We ran r2SCAN + T-matrix and Boltzmann transport on interstitial Fe in wurtzite AlN in P6_3mc (charge state +1, 3 unpaired electrons, free-carrier scattering neglected, defect concentration 1 × 10²⁰ cm⁻³) (remark: this method missed its lab check on dopants that give free carriers; the defect's scattering is probably a little low; leaves out scattering by the defect's spin or reorientation) and found that its mode-averaged phonon-defect scattering rate at ν = 2 THz is 0.85 ns⁻¹, its mode-averaged phonon-defect scattering rate at ν = 3 THz is 6.1 ns⁻¹, its mode-averaged phonon-defect scattering rate at ν = 4 THz is 38 ns⁻¹, its mode-averaged phonon-defect scattering rate at ν = 6 THz is 200 ns⁻¹, its mode-averaged phonon-defect scattering rate at ν = 8 THz is 120 ns⁻¹ and its mode-averaged phonon-defect scattering rate at ν = 12 THz is 140 ns⁻¹. When Ru incorporated on the C sublattice in 4H-SiC (4H, C(k) site, neutral charge state, defect concentration 1×10²⁰ cm⁻³) is calculated with HSE06 (partly with r2SCAN force constants) + T-matrix and Boltzmann transport (remark: the same calculation in r2SCAN missed its lab check; from a small supercell, whose images affect the defect strongly; rough, as it relaxed to another structure than r2SCAN's; that move may be an artifact of one k-point), the mode-averaged phonon-defect scattering rate at ν = 2 THz is 1.6 ns⁻¹, the mode-averaged phonon-defect scattering rate at ν = 3 THz is 48 ns⁻¹, the mode-averaged phonon-defect scattering rate at ν = 4 THz is 170 ns⁻¹, the mode-averaged phonon-defect scattering rate at ν = 6 THz is 140 ns⁻¹, the mode-averaged phonon-defect scattering rate at ν = 8 THz is 150 ns⁻¹ and the mode-averaged phonon-defect scattering rate at ν = 12 THz is 180 ns⁻¹. We ran r2SCAN + T-matrix and Boltzmann transport on V_Be in wurtzite BeO in P6_3mc (charge state -2, free-carrier scattering neglected, defect concentration 1 × 10²⁰ cm⁻³) (remark: this method missed its lab check on dopants that give free carriers; the defect's scattering is probably a little low; a lower structure may have been missed; this charge state may not be the stable one) and found that its mode-averaged phonon-defect scattering rate at ν = 3 THz is 0.92 ns⁻¹, its mode-averaged phonon-defect scattering rate at ν = 4 THz is 3.1 ns⁻¹, its mode-averaged phonon-defect scattering rate at ν = 6 THz is 19 ns⁻¹, its mode-averaged phonon-defect scattering rate at ν = 8 THz is 85 ns⁻¹, its mode-averaged phonon-defect scattering rate at ν = 12 THz is 120 ns⁻¹ and its mode-averaged phonon-defect scattering rate at ν = 16 THz is 140 ns⁻¹. We ran PBEsol (partly with r2SCAN force constants) + T-matrix and Boltzmann transport on interstitial Li in c-BP (charge state +1, free-carrier scattering neglected, defect concentration 1 × 10²⁰ cm⁻³) (remark: the same calculation in r2SCAN missed its lab check on dopants that give free carriers) and found that its mode-averaged phonon-defect scattering rate at ν = 1.5 THz is 0.0093 ns⁻¹, its mode-averaged phonon-defect scattering rate at ν = 2 THz is 0.030 ns⁻¹, its mode-averaged phonon-defect scattering rate at ν = 3 THz is 0.16 ns⁻¹, its mode-averaged phonon-defect scattering rate at ν = 4 THz is 0.58 ns⁻¹, its mode-averaged phonon-defect scattering rate at ν = 6 THz is 6.0 ns⁻¹ and its mode-averaged phonon-defect scattering rate at ν = 8 THz is 32 ns⁻¹. When Se on O's site in α-Al2O3 in R-3c (neutral, 1e20 defects/cm³) is calculated with HSE06 (partly with r2SCAN force constants) + T-matrix and Boltzmann transport (remark: the same calculation in r2SCAN missed its lab check), the mode-averaged phonon-defect scattering rate at ν = 2 THz is 1.4 ns⁻¹, the mode-averaged phonon-defect scattering rate at ν = 3 THz is 12 ns⁻¹, the mode-averaged phonon-defect scattering rate at ν = 4 THz is 180 ns⁻¹, the mode-averaged phonon-defect scattering rate at ν = 6 THz is 250 ns⁻¹, the mode-averaged phonon-defect scattering rate at ν = 8 THz is 180 ns⁻¹ and the mode-averaged phonon-defect scattering rate at ν = 12 THz is 210 ns⁻¹. When Sb incorporated on the P sublattice in cubic InP in F-43m (neutral, defect concentration 1 × 10²⁰ cm⁻³) is calculated with HSE06 (partly with r2SCAN force constants) + T-matrix and Boltzmann transport (remark: the same calculation in r2SCAN missed its lab check), the mode-averaged phonon-defect scattering rate at ν = 0.5 THz is 0.036 ns⁻¹, the mode-averaged phonon-defect scattering rate at ν = 1 THz is 1.1 ns⁻¹, the mode-averaged phonon-defect scattering rate at ν = 1.5 THz is 39 ns⁻¹, the mode-averaged phonon-defect scattering rate at ν = 2 THz is 43 ns⁻¹ and the mode-averaged phonon-defect scattering rate at ν = 3 THz is 26 ns⁻¹. When Fe on C's site in C in Fd-3m (neutral, 1e20 defects/cm³) is calculated with PBEsol (partly with r2SCAN force constants) + T-matrix and Boltzmann transport (remark: the same calculation in r2SCAN missed its lab check; from a small supercell, whose images affect the defect strongly), the mode-averaged phonon-defect scattering rate at ν = 4 THz is 1.1 ns⁻¹, the mode-averaged phonon-defect scattering rate at ν = 6 THz is 14 ns⁻¹, the mode-averaged phonon-defect scattering rate at ν = 8 THz is 490 ns⁻¹, the mode-averaged phonon-defect scattering rate at ν = 12 THz is 73 ns⁻¹, the mode-averaged phonon-defect scattering rate at ν = 16 THz is 110 ns⁻¹ and the mode-averaged phonon-defect scattering rate at ν = 24 THz is 98 ns⁻¹. We ran r2SCAN + T-matrix and Boltzmann transport on interstitial Ni in zinc-blende GeSi in F-43m (ordered cell, neutral defect density 1e20 cm⁻³) (remark: this method missed its lab check; the real, disordered material conducts heat much less well; rough, as an atom is too loosely held to be harmonic) and found that its mode-averaged phonon-defect scattering rate at ν = 0.5 THz is 0.0095 ns⁻¹, its mode-averaged phonon-defect scattering rate at ν = 1 THz is 0.20 ns⁻¹, its mode-averaged phonon-defect scattering rate at ν = 1.5 THz is 3.6 ns⁻¹, its mode-averaged phonon-defect scattering rate at ν = 2 THz is 8.5 ns⁻¹, its mode-averaged phonon-defect scattering rate at ν = 3 THz is 51 ns⁻¹ and its mode-averaged phonon-defect scattering rate at ν = 4 THz is 70 ns⁻¹. When Sn on B's site in BN in F-43m (charge +1, no free-carrier scattering, 1e20 defects/cm³) is calculated with r2SCAN + T-matrix and Boltzmann transport (remark: this method missed its lab check on dopants that give free carriers; the defect's scattering is probably a little low), the mode-averaged phonon-defect scattering rate at ν = 3 THz is 3.8 ns⁻¹, the mode-averaged phonon-defect scattering rate at ν = 4 THz is 29 ns⁻¹, the mode-averaged phonon-defect scattering rate at ν = 6 THz is 730 ns⁻¹, the mode-averaged phonon-defect scattering rate at ν = 8 THz is 98 ns⁻¹, the mode-averaged phonon-defect scattering rate at ν = 12 THz is 73 ns⁻¹ and the mode-averaged phonon-defect scattering rate at ν = 16 THz is 100 ns⁻¹. We ran HSE06 (partly with r2SCAN force constants) + T-matrix and Boltzmann transport on O incorporated on the N sublattice in hexagonal GaN (charge state +1, free-carrier scattering neglected, defect concentration 1 × 10²⁰ cm⁻³) (remark: the same calculation in r2SCAN missed its lab check on dopants that give free carriers; the defect's scattering is probably a little low) and found that its mode-averaged phonon-defect scattering rate at ν = 1 THz is 0.0045 ns⁻¹, its mode-averaged phonon-defect scattering rate at ν = 1.5 THz is 0.026 ns⁻¹, its mode-averaged phonon-defect scattering rate at ν = 2 THz is 0.098 ns⁻¹, its mode-averaged phonon-defect scattering rate at ν = 3 THz is 0.87 ns⁻¹, its mode-averaged phonon-defect scattering rate at ν = 4 THz is 9.4 ns⁻¹ and its mode-averaged phonon-defect scattering rate at ν = 6 THz is 20 ns⁻¹. When Cd incorporated on the Ga sublattice in zinc-blende GaAs (charge state -1, free-carrier scattering neglected, defect concentration 1 × 10²⁰ cm⁻³) is calculated with PBEsol (partly with r2SCAN force constants) + T-matrix and Boltzmann transport (remark: the same calculation in r2SCAN missed its lab check on dopants that give free carriers; the defect's scattering is probably a little low), the mode-averaged phonon-defect scattering rate at ν = 0.5 THz is 0.023 ns⁻¹, the mode-averaged phonon-defect scattering rate at ν = 1 THz is 0.85 ns⁻¹, the mode-averaged phonon-defect scattering rate at ν = 1.5 THz is 89 ns⁻¹, the mode-averaged phonon-defect scattering rate at ν = 2 THz is 46 ns⁻¹, the mode-averaged phonon-defect scattering rate at ν = 3 THz is 41 ns⁻¹ and the mode-averaged phonon-defect scattering rate at ν = 4 THz is 3.1 ns⁻¹. We ran HSE06 (partly with r2SCAN force constants) + T-matrix and Boltzmann transport on W incorporated on the Ga sublattice in monoclinic Ga2O3 (octahedral Ga site, +3 charge state, free-carrier scattering neglected, defect concentration 1×10²⁰ cm⁻³) (remark: the same calculation in r2SCAN missed its lab check on dopants that give free carriers; the defect's scattering is probably a little low; the change in the bonds probably reaches beyond the atoms calculated; the longest shear waves are probably too slow) and found that its mode-averaged phonon-defect scattering rate at ν = 1 THz is 58 ns⁻¹. When Ti incorporated on the Mg sublattice in periclase (MgO) (charge state +2, free-carrier scattering neglected, defect concentration 1 × 10²⁰ cm⁻³) is calculated with r2SCAN + T-matrix and Boltzmann transport (remark: this method missed its lab check on dopants that give free carriers; the defect's scattering is probably a little low), the mode-averaged phonon-defect scattering rate at ν = 2 THz is 0.11 ns⁻¹, the mode-averaged phonon-defect scattering rate at ν = 3 THz is 0.56 ns⁻¹, the mode-averaged phonon-defect scattering rate at ν = 4 THz is 2.2 ns⁻¹, the mode-averaged phonon-defect scattering rate at ν = 6 THz is 69 ns⁻¹, the mode-averaged phonon-defect scattering rate at ν = 8 THz is 98 ns⁻¹ and the mode-averaged phonon-defect scattering rate at ν = 12 THz is 150 ns⁻¹. When Si incorporated on the Ga sublattice in 3C-GaP (charge state +1, free-carrier scattering neglected, defect concentration 1 × 10²⁰ cm⁻³) is calculated with r2SCAN + T-matrix and Boltzmann transport (remark: this method missed its lab check on dopants that give free carriers; the defect's scattering is probably a little low), the mode-averaged phonon-defect scattering rate at ν = 0.5 THz is 0.0040 ns⁻¹, the mode-averaged phonon-defect scattering rate at ν = 1 THz is 0.071 ns⁻¹, the mode-averaged phonon-defect scattering rate at ν = 1.5 THz is 0.42 ns⁻¹, the mode-averaged phonon-defect scattering rate at ν = 2 THz is 1.8 ns⁻¹ and the mode-averaged phonon-defect scattering rate at ν = 3 THz is 18 ns⁻¹. We ran PBEsol (partly with r2SCAN force constants) + T-matrix and Boltzmann transport on interstitial vanadium in Si-I (charge state +2, 3 unpaired electrons, free-carrier scattering neglected, defect concentration 1 × 10²⁰ cm⁻³) (remark: the same calculation in r2SCAN missed its lab check on dopants that give free carriers; leaves out scattering by the defect's spin or reorientation) and found that its mode-averaged phonon-defect scattering rate at ν = 1 THz is 0.13 ns⁻¹, its mode-averaged phonon-defect scattering rate at ν = 1.5 THz is 0.72 ns⁻¹, its mode-averaged phonon-defect scattering rate at ν = 2 THz is 2.5 ns⁻¹, its mode-averaged phonon-defect scattering rate at ν = 3 THz is 18 ns⁻¹, its mode-averaged phonon-defect scattering rate at ν = 4 THz is 75 ns⁻¹ and its mode-averaged phonon-defect scattering rate at ν = 6 THz is 120 ns⁻¹. When Ga incorporated on the Zn sublattice in wurtzite ZnO (charge state +1, free-carrier scattering neglected, defect concentration 1 × 10²⁰ cm⁻³) is calculated with r2SCAN + T-matrix and Boltzmann transport (remark: this method missed its lab check on dopants that give free carriers; the defect's scattering is probably a little low), the mode-averaged phonon-defect scattering rate at ν = 1.5 THz is 0.53 ns⁻¹, the mode-averaged phonon-defect scattering rate at ν = 2 THz is 1.5 ns⁻¹, the mode-averaged phonon-defect scattering rate at ν = 3 THz is 11 ns⁻¹ and the mode-averaged phonon-defect scattering rate at ν = 4 THz is 15 ns⁻¹. When H on Sb's site in AlSb in F-43m (charge -2, H relaxed off the site, like an interstitial beside a vacancy, no free-carrier scattering, 1e20 defects/cm³) is calculated with r2SCAN + T-matrix and Boltzmann transport (remark: this method missed its lab check on dopants that give free carriers; the defect's scattering is probably a little low; rough, as an atom is too loosely held to be harmonic), the mode-averaged phonon-defect scattering rate at ν = 0.5 THz is 6.1 ns⁻¹, the mode-averaged phonon-defect scattering rate at ν = 1 THz is 200 ns⁻¹, the mode-averaged phonon-defect scattering rate at ν = 1.5 THz is 100 ns⁻¹, the mode-averaged phonon-defect scattering rate at ν = 2 THz is 97 ns⁻¹ and the mode-averaged phonon-defect scattering rate at ν = 3 THz is 110 ns⁻¹. We ran r2SCAN + T-matrix and Boltzmann transport on V_P in B3 AlP (charge state +3, free-carrier scattering neglected, defect concentration 1 × 10²⁰ cm⁻³) (remark: this method missed its lab check on dopants that give free carriers; the defect's scattering is probably a little low; a lower structure may have been missed; this charge state may not be the stable one) and found that its mode-averaged phonon-defect scattering rate at ν = 1 THz is 0.80 ns⁻¹, its mode-averaged phonon-defect scattering rate at ν = 1.5 THz is 4.6 ns⁻¹, its mode-averaged phonon-defect scattering rate at ν = 2 THz is 17 ns⁻¹, its mode-averaged phonon-defect scattering rate at ν = 3 THz is 130 ns⁻¹, its mode-averaged phonon-defect scattering rate at ν = 4 THz is 190 ns⁻¹ and its mode-averaged phonon-defect scattering rate at ν = 6 THz is 140 ns⁻¹. When Si on Hf's site in monoclinic HfO2 in P21/c (neutral, Si relaxed off the site, 1e20 defects/cm³) is calculated with HSE06 (partly with r2SCAN force constants) + T-matrix and Boltzmann transport (remark: the same calculation in r2SCAN missed its lab check; the host's anharmonic force constants fit less well than usual), the mode-averaged phonon-defect scattering rate at ν = 1.5 THz is 9.1 ns⁻¹, the mode-averaged phonon-defect scattering rate at ν = 2 THz is 37 ns⁻¹, the mode-averaged phonon-defect scattering rate at ν = 3 THz is 92 ns⁻¹, the mode-averaged phonon-defect scattering rate at ν = 4 THz is 110 ns⁻¹, the mode-averaged phonon-defect scattering rate at ν = 6 THz is 120 ns⁻¹ and the mode-averaged phonon-defect scattering rate at ν = 8 THz is 160 ns⁻¹. We ran PBEsol (partly with r2SCAN force constants) + T-matrix and Boltzmann transport on Al incorporated on the In sublattice in bixbyite In2O3 in Ia-3 (In site with S6 symmetry, neutral charge state, defect concentration 1 × 10²⁰ cm⁻³) (remark: the same calculation in r2SCAN missed its lab check) and found that its mode-averaged phonon-defect scattering rate at ν = 0.5 THz is 0.015 ns⁻¹, its mode-averaged phonon-defect scattering rate at ν = 1 THz is 0.23 ns⁻¹, its mode-averaged phonon-defect scattering rate at ν = 1.5 THz is 1.2 ns⁻¹, its mode-averaged phonon-defect scattering rate at ν = 2 THz is 4.0 ns⁻¹, its mode-averaged phonon-defect scattering rate at ν = 3 THz is 27 ns⁻¹ and its mode-averaged phonon-defect scattering rate at ν = 4 THz is 38 ns⁻¹. When Co incorporated on the B sublattice in cubic BAs (charge state -1, 3 unpaired electrons, free-carrier scattering neglected, defect concentration 1 × 10²⁰ cm⁻³) is calculated with HSE06 (partly with r2SCAN force constants) + T-matrix and Boltzmann transport (remark: the same calculation in r2SCAN missed its lab check on dopants that give free carriers; leaves out scattering by the defect's spin or reorientation; from a small supercell, whose images affect the defect strongly), the mode-averaged phonon-defect scattering rate at ν = 1.5 THz is 0.38 ns⁻¹, the mode-averaged phonon-defect scattering rate at ν = 2 THz is 1.4 ns⁻¹, the mode-averaged phonon-defect scattering rate at ν = 3 THz is 18 ns⁻¹, the mode-averaged phonon-defect scattering rate at ν = 4 THz is 160 ns⁻¹, the mode-averaged phonon-defect scattering rate at ν = 6 THz is 71 ns⁻¹ and the mode-averaged phonon-defect scattering rate at ν = 8 THz is 43 ns⁻¹.